Simulation summary

* ordered PbBeS₁.₅Se₀.₅ in R3m: GGA-PBEsol formation energy -0.5 eV/atom
* FeSnPb in Ima2, spins alternating (110) planes: HSE (remark: doubtful: the cell isn't fully relaxed) magnetic moment 0.0 μ_B/atom
* CoHfGe in Pnma, ε_biax = +1.5% in the (010) plane: PET-OMat-S (machine-learned potential) elastic strain energy 4.502 meV atom⁻¹, mean biaxial stress (tension positive) 3.142 GPa
* iron distannide in I4/mcm, ε_biax = -2.4% in the (001) plane: PBEsol+SOC magnetic moment 0.4 μ_B/atom
* CoCu in R-3m: MEAM (force field) lowest zone-center optical phonon frequency (negative if imaginary) 124.8 cm^-1
* Cu₃Se₂ in R32: HISS computed energy gap 0.0 eV
* ordered LaTa₀.₅Nb₀.₅O₄ in P2, [100]–[010] shear strain: +2.25%: HSE computed energy gap 5.2 eV
* C₁₆H₁₆N₂Se₄ in P1̄, with the lattice vectors of C₁₆H₁₆N₂S₄: r2SCAN+D3(BJ) computed smallest valence-to-conduction band gap at the same k-point 1.464 eV
* CsRb2CdF5 in Immm, -2.25% biaxial strain in the (100) plane, other dimensions held: r²SCAN (remark: doubtful) hole effective mass mh* harmonically averaged over directions 1.915 m_0
* BiFeBa₂O₆ in Fm3̄m: MACE-MPA-0 (machine-learned potential) (remark: not the ground state) lowest zone-center optical phonon frequency (negative if imaginary) -37.22 cm^-1
* NiFe₅Cr₂ in I4/mmm: GGA-PBEsol (remark: doubtful) atomic volume 11 Å³/atom
* CdNbPt2 in P4/mmm: SCAN+rVV10 formation energy -0.7 eV/atom
* PdRb₂F₃Cl in Amm2: GGA-PBEsol computed energy gap 1.5 eV
* Cu₃ZrS₄ in P4̄3m: PET-MAD-S 1.6 (machine-learned potential) atomic volume 21 Å³/atom
* Zn₂PbSrO₂S₂ in P3m1, +2.4% strain along the [112̄0] axis, no transverse cell relaxation: HSE strong-absorption onset (α = 10 μm⁻¹) 4.001 eV, reflectance at 589 nm 16.98 %, index of refraction n for 589 nm light 2.402, imaginary refractive index (589 nm) 0.000, index of refraction n for 193 nm light 2.306, imaginary refractive index (193 nm) 1.486
* GaAlZn₄O₇ in P6₃/mmc: GGA-PBEsol (remark: without LO-TO splitting) highest phonon wavenumber at q = 0 (without LO–TO splitting) 694 cm^-1
* TlRbLa2O4 in P-6m2, on the lattice of CsRbLa2O4: GGA-PBEsol isotropic shear modulus μ (Hill approximation) 21.78 GPa, VRH Young's modulus 58.28 GPa, C11 131.6 GPa, C12 62.35 GPa, C13 22.51 GPa
* Ti3VS3Se5 in P3m1, +3% uniaxial strain along [1-100]: BEEF-vdW electronic density of states near the Fermi level (within about 0.4 eV) 0.503 states/eV per atom, spin polarization near EF -0.97 %, highest spin magnetic moment among all atomic sites 1.108 Bohr magnetons
* ZnGa4As4S in R3m: r²SCAN atomic volume 22 Å³/atom
* ordered CoGa₀.₂Al₀.₈ in P4/mmm: WC computed energy gap 0.0 eV
* Zn2STe in R3m: PET-OMat-S (machine-learned potential) atomic volume 25 Å³/atom
* InAg₂F₅ in Cmcm, ε_biax = +0.5% in the (010) plane: GW (G0W0 from HSE06) computed energy gap 4.6 eV
* Cu₂Mg₂Cd₃As₄ in P3̄m1: SCAN electronic density of states near the Fermi level (within about 0.4 eV) 0.174 states/eV per atom
* Sn₂Ni₇Rb₄ in R3̄m: GGA-PBE magnetic moment 0.0 μ_B/atom
* Ni₃Cu₅ in Cmmm: r²SCAN mass per unit volume 9.295 g/cm^3, mean nearest-neighbor separation 2.488 Å, unit cell dimension a 7.070 Å, lattice parameter b 7.081 Å, c-axis lattice parameter 3.524 Å, mean bond length between the Cu site and its 12 nearest neighbours 2.500 Å
* Al₄CoCu₂ in P4/mmm: GGA-PBEsol formation energy -0.3 eV/atom
* ordered Sn₀.₄Ge₀.₃Si₀.₃ in Imm2, (001) in-plane biaxial strain of -4.5%, no out-of-plane cell relaxation: GGA-PBEsol computed energy gap 0.0 eV
* delta-titanium dihydride, +1% uniaxial deformation along [110]: LAK electronic density of states near the Fermi level (within about 0.2 eV) 0.379 states/eV per atom, average electron speed at the Fermi level 2.408 10⁵ m/s, elastic strain energy -3.561 meV atom⁻¹, uniaxial stress (tension positive) -2.456 GPa
* ordered In₀.₇₅Ga₀.₂₅Te₀.₅Se₀.₅ in R3m, ε_biax = -1.2% in the (0001) plane: rev-vdW-DF2 atomic volume 31 Å³/atom
* CuMn₄Nb₅ in P4/mmm: MACE-MPA-0 (machine-learned potential) atomic volume 15 Å³/atom
* RuTiZrBa₃O₉ in Amm2, with the lattice vectors of Sr₃ZrTiRuO₉: HSE electronic density of states near the Fermi level (within about 0.4 eV) 0.244 states/eV per atom
* GaMgF₅ in C2/c, ε_biax = -3.6% in the (100) plane: vdW-DF computed energy gap 5.7 eV